Simulation summary

crystal  space group  system  theory  remark  result
Si (silicon)  -  (Au_Si–Bi_Si) defect complex, charge +1, spin 3/2, about C3v symmetry, nucleus: Au with 3 Si at 2.41 Å and 1 Bi at 2.75 Å, part of the defect and with the most spin  PBEsol on HSE06 geometries  transition-metal guests' couplings missed their lab check; the ground state is unsure; not a gapped ground state in this method; the orbital term is left out, and may be large  isotropic HFCC of gold-197 19.7 MHz; axial hyperfine constant b of the ¹⁹⁷Au nucleus (where A∥ = a + 2b) -3.82 MHz
beta-silicon nitride  No. 176  (C_Si–Ge_Si) defect complex, most favourable atomic arrangement for each defect charge  HSE  not checked against measurements  trap level Et − Ev (-1/-2) 4.18 eV; pressure coefficient of the (-1/-2) charge transition level with respect to the valence band edge 15 meV/GPa; pressure coefficient of EC − ε(-1/-2) -1 meV/GPa
MgO  Fm-3m  C on O's site, net spin 1 μB at charge +3 and 2 μB at charge +2, in a metastable form at charge +2  DD-r2SCAN  it has rearranged away from the named sites; one charge is never the lowest (negative U)  mass-weighted atomic displacement between the relaxed +3 and +2 charge states 3.04 amu^½ Å; maximum ionic displacement between the +3 and +2 charge states 0.43 Å
a-InGaZnO (In:Ga:Zn = 4:1:1)  -  O atom (bonded to 2 In, 1 Ga and 1 Zn; 3.52 Å from the defect) at an O vacancy (charge 0; the missing O was bonded to 2 In, 1 Ga and 1 Zn; nearest metals Zn at 1.7 Å, Ga at 2.0 Å, In at 2.4 Å, In at 2.6 Å and Ga at 3.2 Å)  LAK on r2SCAN geometries  such values missed their lab check; a learned potential made the glass  ¹⁷O NMR quadrupolar coupling parameter C_Q -2.47 MHz
splitting of surface-bound N₂H₄ into 2 surface-bound NH₂ fragments on the (101̄5) face of ruthenium already carrying 5.9 C₂H₅ per square nanometer  -  surface cell area 1.35 nm²  harmonic transition-state theory on RPBE//rev-vdW-DF2  the layer has a lower arrangement that the search missed; the layer rearranges into a higher form than its reference, and a lower one may exist; the search may have missed a lower arrangement of the layer  log10 of the reverse rate constant in s⁻¹ at 300 °C, per site at unit coverages -9.3
m-hafnia  -  (La_Hf–Cuᵢ) defect complex, charge +2, atom: Hf with 7 O at 2.04 to 2.21 Å and 1 Cu at 2.58 Å, 2.6 Å from the defect  r²SCAN  -  ground-state q_Bader(Hf) 2.61 e; Δq_Bader(Hf) relative to the pristine bulk -0.05 e
OH-terminated α-cristobalite SiO₂(101) with 4.9 single Si-OH groups per nm²  -  band of the bend of OH bonded to Si (mixed with the Si-O stretch of OH bonded to Si; motion of the slab's own bonds; one mode per cell) at the reacting site after the step O-HfCl3* + H → O-HfCl2* + HCl (earlier: HfCl4 binds at O-H and loses Cl as HCl), cell area 1.6 nm²  GGA-PBEsol  such values missed their lab check in r2SCAN+rVV10; the product may have lower forms  ω_harm 901 cm^-1
H-covered AlN(0001̄) surface  -  reaction Zn(C2H5)2(g) + H* → ZnC2H5* + C2H6(g) (exchange with a surface group; the molecule's C atom bonds to the surface group's H atom, and the rest of the molecule stays on the surface) at a surface N atom, three in four outer atoms covered by H, A = 1.00 nm²  HSE06-D3(BJ)//r2SCAN+rVV10  not checked against measurements  transition-state energy above the adsorbed reactants 1.12 eV; TS energy relative to isolated reactants -0.28 eV; reverse barrier height measured from the adsorbed product state 1.16 eV; effective barrier with desorption included (largest climb from any state to a later one along the reaction path) 1.12 eV
bulk diffusion of Fe in fcc Al  -  -  GGA-PBEsol  the same calculation in r2SCAN missed its lab check  substitutional iron energy relative to the most stable iron state there 0.00 eV; energy of the Fe_Al–v_Al pair above the most favourable Fe configuration there 0.75 eV; energy penalty for Fe as an interstitial or interstitialcy relative to its most stable state there 1.04 eV
pristine (111) facet of Ni  -  ordered monolayer of the carboxylic acid C13H10O2 (R-COOH → RCOO* + ½ H2, R = biphenyl-4-yl), 2-molecule cell, 4.81 molecules/nm²  BEEF-vdW on rev-vdW-DF2 geometries  not checked against measurements; uncertain by about 0.2 μB  spin moment change Δms of the FM slab on coating 0.2 μB per molecule
amorphous In-Zn oxide (In:Zn = 1:3)  -  O atom (bonded to 1 In and 3 Zn; 3.68 Å from the defect) at interstitial H (charge +1; as a hydroxyl; nearest metals Zn at 2.3 Å, Zn at 2.5 Å, In at 2.6 Å, In at 2.9 Å and Zn at 2.9 Å)  LAK on r2SCAN geometries  such values missed their lab check; a learned potential made the glass; includes a lasting rearrangement of the glass  ¹⁷O NMR quadrupolar coupling parameter C_Q 3.33 MHz
solid Fe(C14H8F6) (C14H8F6 has SMILES FC1(F)C(F)(F)C(F)([c-]2cccc2)C1(F)[c-]1cccc1)  -  molecular crystal, space group P21/c, 4 formula units per primitive cell  r2SCAN-D4//rev-vdW-DF2  the same calculation in rev-vdW-DF2 missed its lab check on differences between like compounds; melting and decomposition are ignored; this method overstates metal-organics' vapor pressures, on average over tenfold  log₁₀[p_vap(25 °C)/Pa] 0.0; log₁₀[p_vap(50 °C)/Pa] 1.3; log₁₀[p_vap(100 °C)/Pa] 3.2; log₁₀[p_vap(150 °C)/Pa] 4.7; T_sub at a vapor pressure of 1 Torr 344 K
bare Ag(111)  -  ordered monolayer of the alkyne C8H6 (R-C≡CH → RCC* + ½ H2, R = phenyl)  r2SCAN+rVV10 on rev-vdW-DF2 geometries  not checked against measurements; a small difference, which magnifies errors  differential reaction energy per molecule from 3.47 to 3.97 molecules/nm² (negative = favorable) -1.3 eV; differential reaction energy per molecule from 3.97 to 4.63 molecules/nm² (negative = favorable) -0.8 eV
bare hexagonal La2O3(0001)  -  ordered monolayer of the amine C12H27N (R-NH2 → RNH2*, R = dodecyl), 4.99 molecules per nm², 2 per cell  rev-vdW-DF2  this kind of calculation missed its lab check; such tilts were far too large  average chain tilt angle with respect to the surface normal 41 °
wet-etch step in which aqueous HF₂⁻ and NH₄⁺ together break the Ge-Si bond of the SiGe model GeH(SiH₃)₂-SiH₃  -  direct reaction with 1 M pre-associated etchant without forming an adduct, 3 extra explicit solvent waters  r2SCAN-D4/SMD//B3LYP-D4  this method missed its lab check; the change with temperature is unreliable; ωB97M-V's barriers for Ge and SiGe are far above those from measured etch rates  log10 of the pseudo-first-order Eyring rate constant per bond in s⁻¹ at 80 °C and 1 mol/L preassociated etchant -14.1
Ge dangling bond bonded to two Si atoms and one Ge atom near the interface between SiO₂ and fully relaxed Si₀.₅Ge₀.₅(001)  -  1.4 Å into the Si0.5Ge0.5 from interface 1, total charge 0, reaction: Ge• + H2O → Ge-OH + H  RPBE  one path at one site in one model; the released atom ends up bonded, not free; not checked against measurements  EIS relative to neutral DB + H₂O(g) 0.72 eV; EFS − E(DB⁰) − E(H₂O, gas) 1.52 eV
polar Pca2₁ HfO₂ containing Be on 3.12% of cation sites together with compensating O-site vacancies on 1.56% of O sites  -  film constrained in plane to the (111) net of the polar phase, biaxially strained by 0%, own lowest-energy orientation, alloy modeled by one Hf₃₁BeO₆₃ SQS  r2SCAN+rVV10  -  unit-cell volume per cation site 33.09 Å3; (σxx + σyy)/2 with z along the plane normal, tensile positive -0.3 GPa
O vacancy in the vicinity of the a-SiO₂/a-Hf₀.₅Zr₀.₅O₂ interface  -  0.8 Å into the amorphous SiO2 from interface 1, total charge +1, reaction: H in the O vacancy → the vacancy + H on a nearby anion  HSE  one path at one site in one model; not checked against measurements  Ea (forward) 1.10 eV; backward barrier 1.79 eV; reaction energy -0.69 eV
N vacancy with added H and F near the interface of Al2O3 on GaN(0001)  -  depth 1.5 Å in the GaN, Ga-polar (0001) face against Al₂O₃, interface 1  HISS  one site in one model; the defect moves or rebonds away from this site; includes a wider rearrangement of the stack; not checked against measurements  E_bind (free H and F atom reference, >0 = bound), q = +1 in both initial and final states 5.97 eV
N-modified Mo(110) (4.8 N nm⁻² added to the bare surface)  -  recoil ejection of MoN from the surface, collective kick of the MoN unit (shared ligands in) along the surface normal, outward, 10 Mo–Mo, 1 Mo–N and 2 N–Mo bonds to the surface, Mo at −0.94 Å relative to the highest atom, 0.84 nm² cell, 0 K, one 10.92 eV trajectory, departing species = kicked atoms with ligands that went along, minus any shed  r2SCAN molecular dynamics  -  force pulling the departing fragment back at t = 13.41 fs 5.35 eV/Å; force pulling the departing fragment back at t = 26.62 fs 4.26 eV/Å; force pulling the departing fragment back at t = 43.37 fs 3.28 eV/Å; force pulling the departing fragment back at t = 59.32 fs -2.47 eV/Å; force pulling the departing fragment back at t = 78.97 fs 5.20 eV/Å; force pulling the departing fragment back at t = 104.23 fs 4.34 eV/Å
Ru₂Al₃  No. 139  rhenium diffusion by exchange with a vacancy, substitutional on the Ru site, paired with V_Ru  r²SCAN  not checked against measurements  vacancy–solute binding energy, positive for attraction 0.28 eV
Bi₃SbTe₆  No. 166  Arᵢ, atomically ordered alloy  r2SCAN+rVV10  -  nearest-neighbour distance dNN of Ar (neighbour: Te), charge 0 3.14 Å
monoclinic zirconium dioxide  -  (Ca_Zr–V_O) defect complex, charge state -2, at the O site coordinated by 3 Zr at 2.05–2.16 Å  r²SCAN  such values missed their lab check, which had only other elements  initial-state chemical shift of the zirconium 3d binding energy for one atom 2.7 Å from the centre of the defect, referenced to the perfect lattice -1.05 eV; initial-state chemical shift of the zirconium 3d binding energy for one atom 2.9 Å from the centre of the defect, referenced to the perfect lattice -0.82 eV; initial-state chemical shift of the zirconium 3d binding energy for one atom 3.4 Å from the centre of the defect, referenced to the perfect lattice -0.50 eV
ordered AlSb₀.₁₂₅As₀.₈₇₅  No. 216  Er_Al, ordered alloy, 16e site, CN = 4 (As), mean bond 2.48 Å, μi set to the pure elemental phases  r2SCAN with HSE06 band edges  the guest's 4f shell is frozen; not checked against measurements  formation energy (EF = Eg/2) -0.58 eV; equilibrium charge state for a mid-gap Fermi level 0.00 e
amorphous Ga-Zn oxide (Ga:Zn = 1:2)  -  O atom (bonded to 1 Ga and 2 Zn; 2.82 Å from the defect) at an O vacancy holding one H (charge +1; as H on metal; the missing O was bonded to 1 Ga and 3 Zn; nearest metals Ga at 1.8 Å, Zn at 2.0 Å, Zn at 2.3 Å, Zn at 3.1 Å and Ga at 3.4 Å)  r²SCAN  not checked against measurements; a learned potential made the glass; includes a lasting rearrangement of the glass; without the cell's charged background, about 0.2 eV higher per unit of positive charge; with the core hole its sign may differ  initial-state ΔBE(O 1s) vs. the O mean in the defect-free film -0.09 eV; ΔEB(O 1s, initial state) with respect to the same site in the defect-free cell 0.24 eV
gaseous Co(MeCp)(C4H6)  -  name: (butadiene)(methylcyclopentadienyl)cobalt  G0W0@ωB97X-D3(BJ)//ωB97X-D3(BJ)  not checked against measurements  binding energy of occupied level 19 counted down from the HOMO, degenerate levels counted once 20.2 eV; binding energy of occupied level 20 counted down from the HOMO, degenerate levels counted once 21.4 eV; binding energy of occupied level 21 counted down from the HOMO, degenerate levels counted once 22.4 eV; binding energy of occupied level 22 counted down from the HOMO, degenerate levels counted once 23.9 eV; binding energy of occupied level 23 counted down from the HOMO, degenerate levels counted once 25.4 eV; binding energy of occupied level 24 counted down from the HOMO, degenerate levels counted once 27.1 eV
the reaction HCOOH* → HCO* + OH* on Rh(211) precovered with 1.7 acac per nm²  -  1.78 nm² cell, acac: acetylacetonate  harmonic transition-state theory on RPBE//rev-vdW-DF2  any barrier to entering the layer is left out  decadic logarithm of the reactive sticking coefficient at 300 °C in the absence of blocking by the layer -8.6
Si vacancy with added H near the interface of SiO2 on Si0.75Ge0.25(001) strained to Si  -  0.9 Å deep in Si₀.₇₅Ge₀.₂₅, measured from interface 1  TASK  one site in one model; one charge is only metastable; the passivant doesn't stay bonded at the defect; the defect moves or rebonds away from this site; includes a wider rearrangement of the stack; the same calculation in HSE06 missed its lab check  Et − Ev (+1/0), Si₀.₇₅Ge₀.₂₅ -0.24 eV
gaseous GeH3(SMe)  -  name: (methanethiolato)germane  binary-encounter-Bethe (BEB) theory on G0W0 levels//ωB97X-D3(BJ)  this method missed its lab check  peak total electron-impact ionisation cross-section 12.1 Å²
amorphous Ga-Zn-O with Ga:Zn = 1:5  -  O atom (bonded to 4 Zn at 1.93 to 2.11 Å), defect-free, melt-quenched sample 4  LAK on r2SCAN geometries  such values missed their lab check; a learned potential made the glass  ¹⁷O NMR quadrupolar coupling parameter C_Q -2.23 MHz
Ge(100) (2×1) surface with two H per dimer, one on each dimer atom  -  reaction Ge-H* + SiH2(NEt2)2 → Ge-NEt2* + SiH3(NEt2) (ligand's swap with surface hydrogen), 1.28 nm² surface cell  RPBE//r2SCAN+rVV10  not checked against measurements; a lower path may exist  transition-state energy relative to the adsorbed state 1.94 eV; ETS relative to separated reactants 2.44 eV; reverse reaction barrier relative to the adsorbed product state 1.04 eV; overall reaction barrier, maximum energy rise from any state to a subsequent state, including product desorption 2.44 eV
gaseous VO(NH2)  -  name: amidooxovanadium  binary-encounter-Bethe (BEB) theory on G0W0 levels//ωB97X-D3(BJ)  not checked against measurements  peak total electron-impact ionisation cross-section 9.06 Å²; energy of the electron-impact ionisation cross-section maximum 84 eV